First-principles data

| Formula | Space group | System | Theory | Minimum optical phonon frequency ω_min at the Γ point (imaginary modes negative) [1/cm] |
|---|---|---|---|---|
| B4PAsSb2 | Pmm2 | at 6 GPa | HSE06 | 115.6 |